DFT results

[PET-MAD-S 1.6 (machine-learned potential)] Pd₂Ge in P4/nmm, #129: Debye temperature derived from elastic moduli = 238.5 K
[GAM] ordered MgP₀.₅As₁.₅ in Cmc2₁, #36: Debye temperature derived from elastic moduli = 294.8 K
[r2SCAN] ZrTe₃Se in Ama2, #40: Debye temperature derived from elastic moduli = 210.4 K
[PBEsol] Mo₄N₃ in C2/m, #12: Debye temperature derived from elastic moduli = 612.8 K
[PBEsol] YGeTaO₆ in P4₂nm, #102: Debye temperature derived from elastic moduli = 531.9 K
[PET-OMat-S (machine-learned potential)] MoNi3 in P63/mmc: Debye temperature derived from elastic moduli = 438.7 K
[PBEsol] InTlH₆ in Fm3̄m, #225: Debye temperature derived from elastic moduli = 291.7 K
[r2SCAN] EuNiGa₆ in P4/mmm, #123: Debye temperature derived from elastic moduli = 303.8 K
[BLYP] Pd₂InTe in P6̄m2, #187: Debye temperature derived from elastic moduli = 197.9 K
[r2SCAN] K₂ZrF₄Br₂ in I4/mmm, #139: Debye temperature derived from elastic moduli = 164.7 K
[BLYP] Al₂STe₂ in Imm2, #44: Debye temperature derived from elastic moduli = 206.7 K
[PBEsol] Rb2SrZn2S4 in C2/m, on the lattice of Cs2SrZn2S4: Debye temperature derived from elastic moduli = 205.3 K
[r2SCAN] Ca₂MnS₃ in P3̄m1, #164 (remark: not the ground state): Debye temperature derived from elastic moduli = 434.3 K
[PBEsol] Pt₃Cu₃Ga₂ in Pmmm, #47, keeping the Ag₃Cu₃Ga₂ lattice: Debye temperature derived from elastic moduli = 271.9 K
[r2SCAN] Cs2MnF4 in I4/mmm (remark: not the ground state): Debye temperature derived from elastic moduli = 222.8 K
[GFN1-xTB (tight binding)] Cu₄CdHgBr₈ in Amm2, #38: Debye temperature derived from elastic moduli = 129.5 K